Calculated properties

[DFT-r2SCAN] Nb diffusion along the coincidence interface of Ru(0001) with Ti-terminated TiN(111), near-coincidence 16:13 cell, rotated through 13.9°, TiN layer under 0.3% and 0.3% in-plane strain (remark: this method missed its lab check; an idealized interface): energy of substitutional Nb above the most favourable Nb configuration there = 0.00 eV, energy of the Nb–vacancy complex on Ru sites above the most stable Nb configuration there = 1.58 eV
[RPBE] bulk diffusion of niobium in bcc molybdenum (remark: the same calculation in r2SCAN missed its lab check): energy of substitutional Nb above the most favourable Nb configuration there = 0.00 eV, energy of the Nb–vacancy complex on Mo sites above the most stable Nb configuration there = 2.75 eV